Calculated properties

DFT (PBEsol) run on Co2N (dicobalt nitride) [Pnnm], (100) surface plane, 10.6 Å film finished: E_surf = 2.43 J/m²
PET-MAD-S 1.6 (machine-learned potential) run on chalcopyrite zinc tin arsenide [I-42d], Ca replacing Zn, 1 in 8 finished: substitution energy E_sub = -0.54 eV
r2SCAN meta-GGA run on Al3Ga2PAs4 [R3m], neutral As vacancy defect (site 4 of 4), 70-atom cell finished: calculated largest Eg near the Fermi energy = 0.750 eV, calculated gap between the highest occupied and lowest unoccupied levels = 0.405 eV
r2SCAN meta-GGA run on Nb3In [P4/mmm] (remark: doubtful) finished: average vF = 3.260 10⁵ m/s
DFT (PBEsol) run on NiTiC [P-62m], neutral antisite Ti on the Ni sublattice, 27-atom cell (remark: doubtful: the average over energy may be far from the value at the Fermi level itself, and can even change the other way) finished: N(E) within ~0.4 eV of EF = 0.518 states/eV per atom
HSE12s run on NiTi3 [Cmcm], (001) surface plane, 6.1 Å film finished: N(E) within ~0.2 eV of EF = 1.076 states/eV per atom
r2SCAN meta-GGA run on HfZrSn [Pnma], (001) surface, 13.6 Å film finished: workfunction = 3.22 eV
DFT (PBEsol) run on Ag2MgGeTe4 [I-42m], (100) surface plane, 15.8 Å film finished: EA = 5.11 eV
DFT (PBEsol) run on Rh3Zn2Al [Cmmm], (010) surface, 12.6 Å film finished: calculated Eg = 0.00 eV
HSE06 hybrid DFT run on TiZr2O6 [P42/mnm], (100) surface plane, 9.5 Å film finished: E_surf = 1.01 J/m²
r2SCAN meta-GGA run on Ir5Sc2B4 [Fmmm], neutral Ir vacancy defect (site 2 of 3), 33-atom cell finished: N(E) within ~0.4 eV of EF = 0.349 states/eV per atom
MACE-MPA-0 (machine-learned potential) run on AuV6Si [Pm-3], neutral antisite Si on the Au sublattice, 32-atom cell, from the pure elements finished: energy of formation = -1.87 eV
DFT (PBEsol) run on orthorhombic perovskite OsNaO3, (100) surface plane, 5.4 Å film finished: E_surf = 1.10 J/m²
HSE06 hybrid DFT run on Al2In5PAs6 [Imm2], neutral H interstitial, 28-atom cell, from the pure elements (remark: doubtful: it includes the strain energy of another functional's geometry) finished: energy of formation = 2.06 eV
optB88-vdW run on Ca2Rh4AlSi3 [C222], In substituting for Si (4-fold site), 1 in 9 finished: N(E) within ~0.4 eV of EF = 0.437 states/eV per atom
PBEsol+D3(BJ) run on NaK2I3 [Immm], (100) surface plane, 9.5 Å film finished: ionisation energy = 5.44 eV